DFT results

We ran PW91 on a sheet of GeSe (+3% biaxial strain in its plane) and found that its ionization potential is 5.00 eV.

When a freestanding sheet of ordered WS₁.₅Se₀.₅ (ε_biax = +1.5% in plane) is calculated with PBE (remark: doubtful), the ionization potential is 5.31 eV.

When a freestanding sheet of ordered CrI₀.₅Br₂.₅ (ε_biax = +1% in plane) is calculated with r²SCAN+rVV10 (remark: doubtful), the ionization potential is 6.75 eV.

We ran WC on a freestanding sheet of MoSe₂ and found that its ionization potential is 5.35 eV.

We ran r2SCAN on a freestanding sheet of ordered InCl₀.₅Br₀.₅ (remark: doubtful) and found that its ionization potential is 5.29 eV.

We ran LDA on a freestanding sheet of HfZrSeS₃O₂ (ε_biax = +2% in plane) (remark: doubtful) and found that its ionization potential is 5.50 eV.

When a freestanding sheet of SnPtS₂Te₂ is calculated with PBEsol (remark: doubtful), the ionization potential is 4.35 eV.

We ran PBE on a sheet of W3MoS8 (-2% uniaxial strain in its plane, at right angles to a shortest lattice vector) and found that its ionization potential is 5.61 eV.